| compound | space group | system | theory | result |
|---|---|---|---|---|
| Ti$_{4}$AlSb | C2/m | (110) slab, t$_{film}$ = 3.4 Å | PBEsol+DMFT | calculated band gap E$_{g}$ 0.00 eV |
| PtPd$_{2}$Au | C2/m | - | EAM (force field) | single-crystal elastic constant C44 37.70 GPa; ν$_{VRH}$ 0.390; longitudinal sound speed in the polycrystalline material 4.025 km s⁻¹; polycrystalline transverse sound velocity 1.709 km s⁻¹; elastic-constant Debye temperature T$_{D}$ 231.9 K |
| HfZr$_{5}$Ru$_{4}$ | P4/mmm | (110) slab, t$_{film}$ = 9.1 Å | DFT-PBEsol | WF 4.16 eV |
| CePdCd | P$\bar{6}$2m | - | DFT-PBEsol | average volume per atom 21.7 Å3/atom |